DFT results

Task: estimate the HSE06 result for W$_2$CuRh (space group Pmm2).
Answer: min. optical phonon freq. at Γ (imag. as negative) 63.65 cm^-1

Task: estimate the LDA result for MoCo (space group P4/mmm) (+2% biaxial strain in the (001) plane).
Answer: min. optical phonon freq. at Γ (imag. as negative) 176.9 cm^-1

Q: What does HSE06 give for Ni6AlSi (space group P4/mmm)?
A: The net magnetic moment μ is 0.38 μ_B/atom.

Task: estimate the SCAN result for HfZr$_3$Ga$_2$ (space group Fmm2).
Answer: density of states N(E) averaged over approximately E$_F$ ± 0.2 eV 0.935 states/eV per atom